Computed values

CoP$_{3}$ [Im$\bar{3}$], Ni$_{Co}$ center, 1 in 8
functional: PBE
lattice parameter a: 7.731 Å
mean dopant–neighbour distance over the 6 closest atoms: 2.265 Å
volumetric strain based on volume per atom: 0.516 %

Ni$_{7}$Pt [Fm$\bar{3}$m], Cu$_{Ni}$ center (next to 12 Ni), 1 in 28
functional: PBE
lattice parameter a: 7.189 Å
mean dopant–neighbour distance over the 12 closest atoms: 2.560 Å
volumetric strain based on volume per atom: 0.228 %

Sc4AlN5 [R-3m], Si substituting for N (site 3 of 3), 1 in 20
functional: PBEsol
lattice parameter a: 3.130 Å
c: 38.60 Å
mean dopant–neighbour distance over the 6 closest atoms: 2.413 Å
volumetric strain based on volume per atom: 3.221 %

Ti3CN2 [P-3m1], Sn substituting for Ti (next to 6 N), 1 in 12
functional: r2SCAN
lattice parameter a: 3.048 Å
c: 7.473 Å
mean dopant–neighbour distance over the 6 closest atoms: 2.155 Å
volumetric strain based on volume per atom: 2.904 %

Mg$_{3}$Sc [Pm$\bar{3}$m], Pb$_{Mg}$ center, 1 in 24
functional: PBEsol
lattice parameter a: 4.479 Å
mean dopant–neighbour distance over the 12 closest atoms: 3.160 Å
volumetric strain based on volume per atom: -0.061 %

WSBr [F$\bar{4}$3m], Te$_{Br}$ center, 25% Te
functional: PBE
lattice parameter a: 10.15 Å
mean dopant–neighbour distance over the 3 closest atoms: 2.821 Å
volumetric strain based on volume per atom: 2.562 %

Al$_{2}$NP [R3m]
functional: PBEsol
lattice parameter a: 3.447 Å
c: 17.43 Å

MnCr$_{2}$S$_{4}$ [I4$_{1}$/amd]
functional: PBEsol
lattice parameter a: 6.973 Å
c: 9.850 Å

TiMoP2 [Imm2], S substituting for P (next to 4 Mo and 2 Ti), 1 in 18
functional: r2SCAN
lattice parameter a: 3.208 Å
unit cell dimension b: 3.292 Å
c: 11.17 Å
mean dopant–neighbour distance over the 6 closest atoms: 2.490 Å
volumetric strain based on volume per atom: -0.036 %

TaWSe$_{4}$ [P$\bar{6}$m2], I$_{Se}$ center (next to 3 Ta), 1 in 16
functional: rev-vdW-DF2
lattice parameter a: 3.390 Å
c: 13.12 Å
mean dopant–neighbour distance over the 3 closest atoms: 2.834 Å
volumetric strain based on volume per atom: 1.887 %

Ti$_{2}$NbCo$_{8}$Al [Pmm2], Ni$_{Co}$ center (site 2 of 4), 1 in 16
functional: PBEsol
lattice parameter a: 4.630 Å
unit cell dimension b: 4.637 Å
c: 6.567 Å
mean dopant–neighbour distance over the 6 closest atoms: 2.328 Å
volumetric strain based on volume per atom: 0.199 %

CoCu [R-3m], Al substituting for Co, 25% Al
functional: PBEsol
lattice parameter a: 2.487 Å
c: 12.52 Å
mean dopant–neighbour distance over the 12 closest atoms: 2.510 Å
volumetric strain based on volume per atom: 2.804 %

hcp Cd [P6$_{3}$/mmc], under +2% of biaxial strain in the (0001) plane
functional: PBE
lattice parameter a: 3.096 Å
c: 5.223 Å
experiment: unstrained Cd (P63/mmc): a = 2.98 Å

BaPbSn$_{2}$O$_{6}$ [I$\bar{4}$2m]
functional: PBE
lattice parameter a: 5.846 Å
c: 8.409 Å

SnSSe [P3m1], Sb$_{S}$ center (site 2 of 3), 1 in 12
functional: PBE+D3(BJ)
lattice parameter a: 3.801 Å
c: 17.46 Å
mean dopant–neighbour distance over the 3 closest atoms: 2.753 Å
volumetric strain based on volume per atom: 0.221 %

Ti$_{4}$CN [I$\bar{4}$m2]
functional: PBEsol
lattice parameter a: 4.159 Å
c: 8.803 Å
mass density: 4.744 g/cc
avg. NN distance r$_{NN}$: 2.057 Å
shortest nearest-neighbor distance: 2.046 Å